DFT results

With r2SCAN, we obtain for the BaHfN2 (001) surface in P4/nmm (Ba termination above N) an onset of empty surface states below the bulk CB edge of 0.37 eV and a direction-averaged surface stress (tensile positive) of 2.3 N/m.